{"compound": "F at the Σ5 (310)[001] symmetric tilt grain boundary in fcc Cu", "system": "1.24 at/nm² of solute", "method": "GGA-PBEsol", "remark": "the same calculation in r2SCAN missed its lab check", "min. E_seg, E(most stable segregation site) − E(most stable site in bulk Cu) [eV]": -1.02}